Computed values

rev-vdW-DF2 run on CH₂CH(CH₂)NC(CH₂)NC(CH₂)CH₂ adsorbed on the NiSi (010) facet terminated by nickel and silicon (b axis shortest, c axis longest) finished: shortest adsorbate-to-substrate C–Si bond distance = 1.92 angstrom, shortest adsorbate-to-substrate C–Ni bond distance = 2.02 angstrom, shortest adsorbate-to-substrate N–Si bond distance = 1.80 angstrom, max. C-C bond length (adsorbate) = 1.54 angstrom, longest C-N bond length in the adsorbate = 1.49 angstrom
rev-vdW-DF2 run on CO adsorbed on Si-terminated IrSi(011) (b < a < c) precovered with 15.3 Si nm⁻², lateral cell area: 1.57 nm² (remark: the surface itself rearranges; the layer is metastable) finished: shortest adsorbate-to-substrate C–Si bond distance = 1.91 angstrom, shortest adsorbate-to-substrate O–Si bond distance = 1.68 angstrom, intramolecular C–O bond length of the adsorbed species = 1.43 angstrom